Simulation summary

Be3 S1 Te3 Zn1 (Imm2), Cm ordering, 42% unlike pairs
functional: HSE12
calculated energy band gap: 2.81 eV

Cl6 In2 Rb1 Ti1 (R3)
functional: HSE06 hybrid DFT
calculated energy band gap: 0.00 eV